Simulation summary

Calculations on alpha-LiGaO2 in R-3m with r2SCAN, averaged at 300 K yield an average hole effective mass of 1.56 m_e.

Calculations on Cl5CuLi4 in #15 with r2SCAN+rVV10, averaged at 300 K yield an average hole effective mass of 1.16 m_e.

With r2SCAN+rVV10, averaged at 300 K, we obtain for Tl3SeCl in Cmcm an average hole effective mass of 0.25 m_e.

Calculations on defect chalcopyrite Al2HgS4 with r2SCAN, averaged at 300 K yield an average hole effective mass of 2.34 m_e.

Calculations on IInTe in #31 with r2SCAN+rVV10, averaged at 300 K yield an average hole effective mass of 1.05 m_e.

Calculations on AuO2Y in #166 with r2SCAN, averaged at 300 K yield an average hole effective mass of 1.03 m_e.

Calculations on AsCdP in #24 with r2SCAN, averaged at 300 K yield an average hole effective mass of 0.57 m_e.

With r2SCAN+rVV10, averaged at 300 K, we obtain for Cl6In2Zr in #162 an average hole effective mass of 0.69 m_e.

Calculations on O6SbSnY in #102 with a calculation of effective masses (r2SCAN on HSE06's structure, without spin-orbit coupling) yield an average hole effective mass of 2.23 m_e, an electron density-of-states effective mass of 0.34 m_e, an electron effective mass in the lightest direction of 0.33 m_e, a maximum directional electron effective mass of 0.36 m_e, an energy separation to the next conduction band at the CBM of 1.92 eV and a m*_DOS,h of 2.18 m_e.

Calculations on GaInS3 in #160 with r2SCAN+rVV10, averaged at 300 K yield an average hole effective mass of 1.20 m_e.

With r2SCAN+rVV10, averaged at 300 K, we obtain for Mg4N5Re in #87 an average hole effective mass of 0.54 m_e.

With r2SCAN, averaged at 300 K, we obtain for CaIn2O4 in C2/m an average hole effective mass of 1.91 m_e.